crystal & case & theory & remark & energy of adsorption, negative when adsorption is favorable [eV] \\
\hline
SiMe3Cl adsorbed on Si(100)-(2×1), with one Br on each dimer atom & molecular adsorption, coverage 0.85 nm⁻² & r²SCAN+rVV10 & not checked against measurements & -0.35 \\
SiH(NMe2)3 adsorbed on bare InP(110) & molecular adsorption, coverage 0.68 nm⁻² & HSE06-D3//r²SCAN+rVV10 & the same calculation in r2SCAN+rVV10 missed its lab check & -1.29 \\